DFT results

r2SCAN + T-matrix and Boltzmann transport run on monoclinic HfO2 (P2_1/c), hydrogen replacing oxygen, three-coordinate oxygen site, charge state +1, defect density 1 × 10^20 cm^-3, without electron-phonon scattering, orientationally averaged (remark: this method missed its lab check on dopants that give free carriers; the defect's scattering is probably a little low; the host's anharmonic force constants fit less well than usual) finished: lattice thermal conductivity κL at 300 K including only the force-constant perturbation of the defect = 12.0 W/(m·K)
DFT-r2SCAN run on low-density amorphous InGaZnO4 (5.24 g/cm³), Ga atom (bonded to 4 O; 2.68 Å from the defect) at an O vacancy holding two H (charge +2; as one H on metal and a hydroxyl; the missing O was bonded to 2 Ga and 1 Zn; nearest metals Ga at 1.8 Å, Zn at 2.0 Å, Ga at 2.7 Å, Zn at 3.1 Å and Zn at 3.6 Å) (remark: not checked against measurements; a learned potential made the glass; without the cell's charged background, about 0.2 eV higher per unit of positive charge; with the core hole its sign may differ) finished: initial-state gallium 1s core-electron binding energy minus its mean value in the film without defects = 0.54 eV, ΔEB(Ga 1s, initial state) with respect to the same site in the defect-free cell = 0.52 eV
transition-state theory on HSE06-D3(BJ)//r2SCAN+rVV10 run on methylated amorphous SiO2 (a model of SiOCH), with 2.8 Si-CH3 and 1.4 OH per nm², bis(cyclopentadienyl)ruthenium adsorbed on a full inhibitor layer of butylphosphonic acid (bound by BuPO3H2 + OH* → PC4H10O3* + H2O; 0.7 per nm²), 1.45 nm² cell (remark: not checked against measurements; one patch of a glass that a learned potential made; the slab may have a lower form; with estimated vibrations) finished: Arrhenius activation energy for molecular desorption (250 °C) = 0.74 eV, 150 °C rate constant for desorption as the intact molecule, as log10(k/s⁻¹) = 7.5, 250 °C rate constant for desorption as the intact molecule, as log10(k/s⁻¹) = 9.2, 350 °C rate constant for desorption as the intact molecule, as log10(k/s⁻¹) = 10.3
transition-state theory on r2SCAN+rVV10 (no better than guessing on published processes) run on bare W(110) versus amorphous Si3N4 with 4.3 NH2 and 4.3 NH per nm², initial uptake of Mo(CO)6 after the inhibitor trimethoxy(propyl)silane (100 Pa; a layer with a one-molecule gap in each cell wherever it stays), precursor at 10 Pa (remark: this method missed its lab check on sticking probabilities; first steps on ideal surfaces, not a film's selectivity; one patch of a glass that a learned potential made; the slab has a lower form; this approach missed its lab check on selectivity) finished: orders of magnitude by which uptake on W(110) is faster than on Si3N4 at 150 °C = 11.8